(001) ZrTa4C5 surface (I4/mmm), 11.2 Å thick layer by r²SCAN => theoretical band gap 0.00 eV
SrMgZn, (001)-oriented slab, about 8 Å thick, orientation given in the ordered crystal's axes, with barium in place of the outermost strontium by LDA+U+SOC => theoretical band gap 0.00 eV
Rb4Cu3AuO8 (Cm) by SCAN0 => theoretical band gap 3.62 eV
(11-20) Ti4CuAl3 surface (R3m), 4.3 Å thick layer by HSE03 => theoretical band gap 0.00 eV
Hg3STe2 (Cm) by HSE => theoretical band gap 0.00 eV
(10-10) Sc2Ir3Ga surface (P-3m1), 3.8 Å thick layer by r²SCAN => theoretical band gap 0.00 eV
Pd8Sn3 (C2/m) by GGA-PBEsol => theoretical band gap 0.00 eV
La3FeAl3Si2 (P-62m) by GGA-PBEsol => theoretical band gap 0.00 eV
(100) Ti2RhSi2 surface (P4/mbm), 12.2 Å thick layer by HSE => theoretical band gap 0.00 eV
CoPt3Cu3Ni (C2) by HSE => theoretical band gap 0.00 eV
(110) Ca2AgN surface (Cmcm), 10.4 Å thick layer by HSE => theoretical band gap 0.00 eV
NbW, (111)-oriented slab, t ≈ 7 Å, outermost Nb atoms replaced with Mo by GGA-PBEsol => theoretical band gap 0.00 eV
Lu6AsS4 (Cmcm) by HSE => theoretical band gap 0.00 eV
Mg3Au2Zn (P4/mmm), (101) surface, 9.4 Å film by HSE => theoretical band gap 0.00 eV
Ta5W3 (Im-3m) by HSE => theoretical band gap 0.00 eV
(110) Ir2PdGa3 surface (P4/mmm), 6.2 Å thick layer by HSE => theoretical band gap 0.00 eV